First-principles data

interstitial C at the Σ3 (111)[1$\bar{1}$0] symmetric tilt grain boundary in fluorite NiSi$_2$, 1 solute atom per 0.88 nm² / DFT-PBEsol (remark: not checked against measurements) / segregation energy at the most stable site, relative to an interstitial site in bulk NiSi$_2$ (negative = favourable) -1.55 eV